First-principles data

## Zn$_{4}$S$_{3}$O [P3m1], ε$_{biax}$ = -2% in the (0001) plane
PBE+D3(BJ) results
energy difference ΔE with respect to the unstrained lattice: 6.362 meV atom⁻¹
average in-plane stress (tensile positive): -3.066 GPa

## ordered CdS₀.₂₅Se₀.₂₅Te₀.₅ [P3m1, no. 156], -2% strain applied along the [0001] axis
optB88-vdW results
energy difference ΔE with respect to the unstrained lattice: 1.825 meV atom⁻¹
applied uniaxial stress (σ > 0 for tension): -0.908 GPa

## GeSi3O8 [P-4], +1% biaxial strain in the (001) plane
rigid-ion Morse (force field) results
remark: doubtful
energy difference ΔE with respect to the unstrained lattice: 1.298 meV atom⁻¹
average in-plane stress (tensile positive): 1.157 GPa

## ordered NbAs$_{0.25}$P$_{0.75}$ [Pmm2], +1.5% uniaxial deformation along [010], cell otherwise fixed
SevenNet-l3i5 (machine-learned potential) results
energy difference ΔE with respect to the unstrained lattice: 3.405 meV atom⁻¹
applied uniaxial stress (σ > 0 for tension): 4.306 GPa

## TaNb$_{2}$N$_{3}$ [P$\bar{6}$m2], ε$_{biax}$ = +1.5% in the (0001) plane
PET-OMat-S (machine-learned potential) results
energy difference ΔE with respect to the unstrained lattice: 10.85 meV atom⁻¹
average in-plane stress (tensile positive): 10.13 GPa

## Mg$_{2}$ZnO$_{3}$ [P$\bar{3}$m1], ε$_{biax}$ = +1.2% in the (0001) plane
PET-OMAD-S+D3(BJ) (machine-learned potential) results
energy difference ΔE with respect to the unstrained lattice: 3.295 meV atom⁻¹
average in-plane stress (tensile positive): 4.658 GPa

## ZrTiSn$_{2}$S$_{8}$, 2D slab, under an in-plane biaxial strain of -3%
MACE-MPA-0 (machine-learned potential) results
energy difference ΔE with respect to the unstrained lattice: 20.14 meV atom⁻¹
mean in-plane stress (σ$_{xx}$ + σ$_{yy}$)/2 (negative in compression): -2.910 N/m

## Fe$_{8}$Co$_{5}$Ni$_{3}$ [P2/m], ε$_{biax}$ = +0.8% in the (001) plane
EAM (force field) results
remark: doubtful: it relaxed to a cell whose proportions differ from the given one's by over 8%
energy difference ΔE with respect to the unstrained lattice: 0.764 meV atom⁻¹
average in-plane stress (tensile positive): 1.361 GPa

## Hf$_{2}$SnSiO$_{8}$ [I$\bar{4}$m2], +2.4% uniaxial deformation along [110], cell otherwise fixed
DFT-PBE results
remark: doubtful
energy difference ΔE with respect to the unstrained lattice: 5.214 meV atom⁻¹

## Au2CuSn3 [P-3m1], +0.75% uniaxial strain along [0001]
PET-OMat-S (machine-learned potential) results
energy difference ΔE with respect to the unstrained lattice: 0.325 meV atom⁻¹
applied uniaxial stress (σ > 0 for tension): 0.592 GPa

## W$_{2}$O$_{3}$S$_{3}$ [Cmm2], +1% uniaxial deformation along [010], cell otherwise fixed
PBE+D3(BJ) results
energy difference ΔE with respect to the unstrained lattice: 1.083 meV atom⁻¹
applied uniaxial stress (σ > 0 for tension): 1.574 GPa

## Ga6P2As3Sb [Cm], +2.25% shear strain between [100] and [010]
DFT-PBEsol results
energy difference ΔE with respect to the unstrained lattice: 1.306 meV atom⁻¹
shear stress τ: 0.822 GPa

## Fe$_{3}$PtNi$_{4}$ [P4/mmm], uniaxially strained by +1% along [001]
MACE-MPA-0 (machine-learned potential) results
energy difference ΔE with respect to the unstrained lattice: 0.789 meV atom⁻¹
applied uniaxial stress (σ > 0 for tension): 2.145 GPa

## Fe3PdN [Pm-3m], -1.2% biaxial strain in the (001) plane
DFT-PBE results
remark: doubtful
energy difference ΔE with respect to the unstrained lattice: 3.807 meV atom⁻¹

## ordered Hf$_{0.375}$Ti$_{0.625}$Si [Pm], ε$_{biax}$ = +1.5% in the (001) plane, all other strains zero
PET-MAD-S 1.6 (machine-learned potential) results
energy difference ΔE with respect to the unstrained lattice: 7.193 meV atom⁻¹
average in-plane stress (tensile positive): 4.768 GPa

## GaB5As6 [Pmm2], -3% uniaxial strain along [001], other dimensions held
DFT-PBEsol results
energy difference ΔE with respect to the unstrained lattice: 10.45 meV atom⁻¹
applied uniaxial stress (σ > 0 for tension): -7.120 GPa